Simulation summary

With r2SCAN+rVV10, we obtain for the reaction Si-O + HBr → Si-Br + H-O of one molecule with one Si-O bond in amorphous silicon oxyfluoride (SiOF) whose F atomic fraction is 7% (represented by Si$_{36}$F$_{8}$O$_{68}$) (single typical site: bond length 1.62 Å, Si under attack with 4 O neighbors, departing O with 2 Si neighbors and a bond angle of 142°) (remark: the glass is a bond-switching model; the highest of 2 saddles) a transition-state ΔZPE with respect to the free molecule and the bare glass of 0.01 eV.